Calculated properties

ScHfP2 (R-3m); MACE-MPA-0 (machine-learned potential); lowest zone-center optical phonon frequency (negative if imaginary) 136.1 cm^-1
monoclinic C4H10N2S4 (#14), at 8 GPa; rVV10; lowest zone-center optical phonon frequency (negative if imaginary) 52.59 cm^-1